Simulation summary

Crystal, Symmetry, Case, Method, Result
Na3PSe4, Pmn21, on the lattice of Ag3PSe4, DFT (PBEsol), bulk modulus B 32 GPa
rhombohedral Ga5P2As2Sb, "R3m, no. 160", -, HSEsol, computed energy band gap 0.49 eV
tetragonal Co4FeMn3, "I4/mmm, no. 139", -, MEAM (force field), V/N 11.4 A^3/atom
cubic RuNbLiSi, "F-43m, no. 216", -, hybrid DFT (HSE06), average electron effective mass 0.32 m₀